Computed values

| Crystal | Space group | System | Functional | Remark | Result |
|---|---|---|---|---|---|
| K2NiF4-type distrontium stannate | No. 139 | (100) biaxial strain, ε = -1.2% | DFT (PBE) | - | directionally averaged hole effective mass (harmonic mean) 1.391 m_e; strain energy per atom 3.484 meV per atom; mean in-plane stress (negative in compression) -3.027 GPa |
| KBiHf2O6 | No. 25 | +3% [010] uniaxial strain | SCAN | doubtful | directionally averaged hole effective mass (harmonic mean) 1.770 m_e |
| Cd6TeS3Se2 | No. 8 | (001) biaxial strain, ε = -1% | r2SCAN meta-GGA | doubtful | directionally averaged hole effective mass (harmonic mean) 0.386 m_e |
| YSc2InN4 | Cmme | - | DFT (PBE) | doubtful | directionally averaged hole effective mass (harmonic mean) 0.343 m_e |